DFT results

Within DD-r2SCAN, Hf-site Nb (Nb_Hf) in m-hafnium dioxide (net magnetization 1 μB (q = 0), 2 μB (q = -1)) (remark: such values missed their lab check) is found to have a 0 K emission peak width (FWHM) for capture of a CBM electron by the 0 charge state of 0.56 eV.